DFT results

1. MnFeP<sub>2</sub> in Pmc2<sub>1</sub>: r2SCAN meta-GGA V/N 11.8 Å^3/atom
2. LaCuNb<sub>2</sub>O<sub>7</sub> in I-4m2: r2SCAN meta-GGA density 5.74 g cm⁻³, E<sub>compound</sub> − E<sub>competing</sub> phases 96 meV per atom, atomization energy per atom 6.45 eV/atom
3. Ba<sub>2</sub>As<sub>2</sub>Se<sub>5</sub> in P2<sub>1</sub>: r2SCAN+rVV10 net spin moment 0.00 μ_B/atom
4. NaAlP in C2/m: HSE06 hybrid DFT theoretical band gap 0.97 eV